Simulation summary

Mo2OsIr2N [P3m1] by r2SCAN meta-GGA => ρ_calc 16.61 g/cc, E_compound − E_competing phases 109 meV/atom, E_coh per atom 6.69 eV per atom, total DOS at the Fermi energy 0.43 per eV per atom
La5Co21B3 [Cm] by r2SCAN meta-GGA => ρ_calc 8.21 g/cc, E_compound − E_competing phases 126 meV/atom, E_coh per atom 4.75 eV per atom, total DOS at the Fermi energy 0.68 per eV per atom
Sc₃GeN₃ [Cm, No. 8], nonmagnetic calculation by r2SCAN meta-GGA => ρ_calc 4.40 g/cc, E_coh per atom 5.96 eV per atom, total DOS at the Fermi energy 0.105 per eV per atom
PtGe (platinum monogermanide) [Cmc2₁, No. 36] by r2SCAN meta-GGA => ρ_calc 13.01 g/cc, E_coh per atom 5.22 eV per atom, total DOS at the Fermi energy 0.36 per eV per atom
CuAl₃ [P4/mmm, No. 123] by r2SCAN meta-GGA => ρ_calc 4.12 g/cc, E_compound − E_competing phases 63 meV/atom, E_coh per atom 3.77 eV per atom, total DOS at the Fermi energy 0.29 per eV per atom
Y₄Zr₃Ta₄C₈ [C2/m, No. 12] by r2SCAN meta-GGA => ρ_calc 7.87 g/cc, E_compound − E_competing phases 93 meV/atom, E_coh per atom 7.28 eV per atom, total DOS at the Fermi energy 0.30 per eV per atom
KLiTa₄Te₃ [P4/mmm, No. 123] by r2SCAN meta-GGA => ρ_calc 8.62 g/cc, E_compound − E_competing phases 36 meV/atom, E_coh per atom 5.13 eV per atom, total DOS at the Fermi energy 0.38 per eV per atom
Ca2Bi2O7 [Fd-3m] by r2SCAN meta-GGA => ρ_calc 6.50 g/cc, E_coh per atom 4.44 eV per atom, total DOS at the Fermi energy 0.229 per eV per atom
Ni₃Pd₂Ga₁₀ [R3̄m, No. 166] by r2SCAN meta-GGA => ρ_calc 7.61 g/cc, E_compound − E_competing phases 35 meV/atom, E_coh per atom 3.73 eV per atom, total DOS at the Fermi energy 0.37 per eV per atom
LiRh₃Ga₂ [P6̄m2, No. 187] by r2SCAN meta-GGA => ρ_calc 9.27 g/cc, E_compound − E_competing phases 273 meV/atom, E_coh per atom 4.35 eV per atom, total DOS at the Fermi energy 0.76 per eV per atom
Ga5O7 [Pc] by r2SCAN meta-GGA => ρ_calc 5.21 g/cc, E_compound − E_competing phases 78 meV/atom, E_coh per atom 4.80 eV per atom
NaSc₃Ga₄Hf₂N₁₀ [R3m, No. 160] by r2SCAN meta-GGA => ρ_calc 6.58 g/cc, E_compound − E_competing phases 29 meV/atom, E_coh per atom 5.64 eV per atom, total DOS at the Fermi energy 0.06 per eV per atom
Zr₁₀Ru₃N₆ [I4/mmm, No. 139] by r2SCAN meta-GGA => ρ_calc 7.94 g/cc, E_coh per atom 6.96 eV per atom, total DOS at the Fermi energy 0.343 per eV per atom
Pt₇Te₁₃ [P3, No. 143] by r2SCAN+rVV10 => ρ_calc 9.65 g/cc, E_compound − E_competing phases 71 meV/atom, E_coh per atom 4.12 eV per atom, total DOS at the Fermi energy 0.40 per eV per atom
Ni₅N [Cmmm, No. 65] by r2SCAN meta-GGA => ρ_calc 8.47 g/cc, E_compound − E_competing phases 86 meV/atom, E_coh per atom 4.59 eV per atom, total DOS at the Fermi energy 0.82 per eV per atom
LaYO2(CN2) [Pbam] by r2SCAN+rVV10 => ρ_calc 5.24 g/cc, E_compound − E_competing phases 33 meV/atom, E_coh per atom 6.87 eV per atom
TiSb2 [C2/m] by r2SCAN+rVV10 => ρ_calc 7.24 g/cc, E_compound − E_competing phases 118 meV/atom, E_coh per atom 3.84 eV per atom, total DOS at the Fermi energy 0.34 per eV per atom
RbTlGaAlS₄ [C2/c, No. 15] by r2SCAN meta-GGA => ρ_calc 4.13 g/cc, E_compound − E_competing phases -4 meV/atom, E_coh per atom 3.78 eV per atom
GdZn2RuN16H32Cl8 [P2/m] by r2SCAN+rVV10 => ρ_calc 2.67 g/cc, E_compound − E_competing phases 187 meV/atom, E_coh per atom 3.42 eV per atom
Mn₅GaSi [P4/nmm, No. 129] by r2SCAN meta-GGA => ρ_calc 6.55 g/cc, E_compound − E_competing phases 51 meV/atom, E_coh per atom 3.58 eV per atom, total DOS at the Fermi energy 0.39 per eV per atom
CoB2 [P21/m], no spin by r2SCAN meta-GGA => ρ_calc 5.81 g/cc, E_coh per atom 5.75 eV per atom, total DOS at the Fermi energy 0.448 per eV per atom
Mg₂Rh₂Hg [Cmcm, No. 63] by r2SCAN meta-GGA => ρ_calc 8.86 g/cc, E_compound − E_competing phases 70 meV/atom, E_coh per atom 3.27 eV per atom, total DOS at the Fermi energy 0.42 per eV per atom
ScCo₇Ga₁₆ [C2/m, No. 12] by r2SCAN meta-GGA => ρ_calc 7.05 g/cc, E_compound − E_competing phases 93 meV/atom, E_coh per atom 3.62 eV per atom, total DOS at the Fermi energy 0.26 per eV per atom
CsAlTe₂ [I4/mcm, No. 140] by r2SCAN+rVV10 => ρ_calc 4.72 g/cc, E_compound − E_competing phases 20 meV/atom, E_coh per atom 3.36 eV per atom
La3GaN [Pm-3m] by r2SCAN+rVV10 => ρ_calc 6.45 g/cc, E_compound − E_competing phases -35 meV/atom, E_coh per atom 5.08 eV per atom, total DOS at the Fermi energy 0.44 per eV per atom
K₃SiF₇ [P4/mbm, No. 127] by r2SCAN meta-GGA => ρ_calc 2.88 g/cc, E_compound − E_competing phases 0 meV/atom, E_coh per atom 4.54 eV per atom
cubic BaFeO₃ by r2SCAN+U => ρ_calc 6.44 g/cc, E_compound − E_competing phases 47 meV/atom, total DOS at the Fermi energy 0.17 per eV per atom [observed: BaFeO3 (perovskite type): density 6.303 g/cm³ (X-ray cell volume)]
RbAlS₂ [C2/c, No. 15] by r2SCAN+rVV10 => ρ_calc 2.66 g/cc, E_coh per atom 4.19 eV per atom
ordered Mg₀.₇₅Cd₀.₂₅O [Pm3̄m, No. 221] by r2SCAN meta-GGA => ρ_calc 4.91 g/cc, E_coh per atom 4.60 eV per atom
Nb₆Si₅ [Ccce, No. 68] by r2SCAN meta-GGA => ρ_calc 6.36 g/cc, E_compound − E_competing phases 230 meV/atom, E_coh per atom 6.07 eV per atom, total DOS at the Fermi energy 0.54 per eV per atom
Ba₃GaN₃ [P6₃/m, No. 176] by r2SCAN meta-GGA => ρ_calc 5.43 g/cc, E_compound − E_competing phases -18 meV/atom, E_coh per atom 4.03 eV per atom
Bi₁₁Te₁₀Se₄Cl₆ [R3̄m, No. 166] by r2SCAN+rVV10 => ρ_calc 6.75 g/cc, E_compound − E_competing phases 32 meV/atom, E_coh per atom 2.85 eV per atom, total DOS at the Fermi energy 0.18 per eV per atom